Calculated properties

Q: What does r2SCAN give for LiSr2US5 (space group Cmc21)?
A: The net magnetic moment μ is 0.00 Bohr magnetons per atom.